Q: What does r2SCAN+U and HSE06 give for LaNiTeO6 (C2) (remark: signs depend on the cell's orientation)?
A: The piezoelectric constant d34 is 1.0 pC/N and the piezoelectric constant d36 is 3.2 pC/N.

Q: What does r2SCAN+U and HSE06 give for BaMnMoO6 (P312) (remark: signs depend on the cell's orientation)?
A: The piezoelectric constant d14 is 8.4 pC/N and the piezoelectric constant d22 is -2.2 pC/N.

Task: estimate the DFT (r2SCAN) result for Dy3CuSiSe7 (P6_3) (remark: signs depend on the cell's orientation).
Answer: piezoelectric constant d14 -2.4 pC/N, piezoelectric constant d15 -9.9 pC/N, piezoelectric constant d31 -18.1 pC/N and piezoelectric constant d33 49.8 pC/N

Task: estimate the DFT (r2SCAN) result for ZnSe (R3m) (remark: signs depend on the cell's orientation).
Answer: piezoelectric constant d15 -0.6 pC/N, piezoelectric constant d22 0.0 pC/N, piezoelectric constant d31 -0.2 pC/N and piezoelectric constant d33 0.2 pC/N